DFT results

- Ba2CaYTe4 [P2/m, #10], neutral Ca(Y) center, 32-atom host supercell: r2SCAN meta-GGA mean radial displacement of the defect's first coordination shell (positive outward) 0.058 angstrom, maximum host-atom displacement 0.061 angstrom
- La3ZnO [Imma], neutral La-on-Zn antisite, 30-atom cell, from the pure elements: PET-OMat-S (machine-learned potential) formation energy 1.00 eV
- In3Al2GaP6 [Cm, #8]: GGA-PBEsol polycrystalline P-wave velocity 5.659 km s⁻¹, polycrystalline transverse sound velocity 3.121 km s⁻¹, elastic-constant Debye temperature T_D 365.6 K
- CeSbTe [P4/nmm, #129], (1 0 1) facet, d_slab = 7.8 Å: PBEsol+SOC calculated band gap 0.00 eV
- AgCu3 [R-3m, #166]: GGA-PBEsol (remark: without LO-TO splitting) highest Γ-point phonon frequency 260 cm^-1
- Sc2Hf3Zr3N8 [Fmmm]: rev-vdW-DF2 (remark: doubtful: it includes the strain energy of another functional's geometry) enthalpy of mixing ΔH_mix from the Pm-3m end members ScZr3N4 and ScHf3N4 -1.113 meV per atom
- Ti3WSi8 [C222, #21], neutral V(Ti) center (site 1 of 2), 24-atom supercell, referenced to the pure elements: GAM formation energy 5.38 eV
- Au8Al [I4/mmm, #139], (1 0 1) facet, d_slab = 3.6 Å: HSEsol (remark: doubtful) workfunction 5.18 eV
- NpPd5Al2 [I4/mmm, #139]: HSE06 hybrid DFT (remark: not the ground state) near-Fermi-level density of states (DOS, window half-width ≈ 0.4 eV) 0.371 states/eV per atom, DOS spin polarization near E_F 48.91 %, largest atomic spin magnetic moment 3.201 μ_B
- Mg3La3IrPd2 [P-62m], (10-10) surface, 6.5 Å film: GGA-PBEsol near-Fermi-level density of states (DOS, window half-width ≈ 0.2 eV) 0.727 states/eV per atom
- Zr2TiGeO8 [Cmm2, #35], neutral Ge(Zr) center (site 1 of 2), 24-atom supercell, referenced to the pure elements: GGA-PBEsol formation energy 5.65 eV
- RuIr4 [I4/m, #87], (1 1 0) facet, d_slab = 4.3 Å: r2SCAN meta-GGA workfunction 5.07 eV
- Ga6PAs5 [R3, #146]: r2SCAN meta-GGA a 6.872 angstrom, lattice parameter c 19.63 angstrom
- Zr4InTe8 [R-3m, #166], neutral In(Te) center (3-fold site), 26-atom host supercell: r2SCAN meta-GGA mean radial displacement of the defect's first coordination shell (positive outward) 0.133 angstrom, maximum host-atom displacement 0.152 angstrom
- palmierite-type Sr3V2O8, Bi(V) center, substitution level 1/4: HSE06 hybrid DFT substitutional energy 8.63 eV
- EuI2 [Pnma, #62], (0 0 1) facet, d_slab = 8.2 Å: HSE06 hybrid DFT conduction band minimum below the vacuum level 2.95 eV
- ZrNbMo [Imma, #74]: GGA-PBEsol bulk elastic modulus 175 GPa
- AgAuIn2Te8 [P-1]: HSE12s near-Fermi-level density of states (DOS, window half-width ≈ 0.4 eV) 0.222 states/eV per atom
- monoclinic GaTe [C2/m, #12], isolated sheet, 2 monolayers: r²SCAN+D3(BJ) cleavage energy 0.27 J/m^2
- RuIr [Cm, #8], Pt(Ru) center (site 5 of 5), substitution level 1/15: DFT-LDA near-Fermi-level density of states (DOS, window half-width ≈ 0.4 eV) 0.976 states/eV per atom
- Sc5SiSe4, slab model of the (100) surface, film thickness ~9 Å, {310}-oriented with respect to the parent cubic axes, S in place of the outermost Se: DFT-LDA calculated band gap 0.00 eV
- Ca2GaGeAs [P21/m, #11]: HSE12 calculated band gap 0.45 eV
- Hf3Rh2Co [P4/mmm]: PET-OMat-S (machine-learned potential) elastic modulus C44 52.55 GPa, ν (Hill average) 0.367
- ZrIn2 [I41/amd], (001) surface, 20.3 Å film: GGA-PBEsol near-Fermi-level density of states (DOS, window half-width ≈ 0.2 eV) 0.389 states/eV per atom
- LiLuSeS [P1]: HISS bulk elastic modulus 51 GPa
- Co2Ni3Al3 [Amm2]: SevenNet-0 (machine-learned potential) (remark: doubtful: it relaxed to a cell whose proportions differ from the given one's by over 8%) average volume per atom 11.7 Å³/atom
- Hf2Zr2NbS10 [P3m1, #156], neutral V(Hf) center (site 1 of 2), 45-atom host supercell: rVV10 (remark: doubtful: the cells may differ in a second way, such as a distortion that only some of them made, so their differences needn't come from the stated change) near-Fermi-level density of states (DOS, window half-width ≈ 0.4 eV) 0.190 states/eV per atom
- Rb2AsOF5 [I4mm], (100) surface, 5.9 Å film: GGA-PBEsol calculated band gap 3.60 eV
- Hf2Zr2CN3 [R-3m]: DFT-LDA near-Fermi-level density of states (DOS, window half-width ≈ 0.4 eV) 0.288 states/eV per atom
- Hf6CN2 [P-31m, #162]: vdW-DF3-opt2 calculated band gap 0.00 eV
- Ba8AuN2 [C2/m], Sr substituting for Ba (6-fold site), 12.5% Sr: HSEsol near-Fermi-level density of states (DOS, window half-width ≈ 0.4 eV) 0.678 states/eV per atom
- SrSiAs2 [I-42d, #122]: GW (G₀W₀@r²SCAN) calculated direct band gap 1.678 eV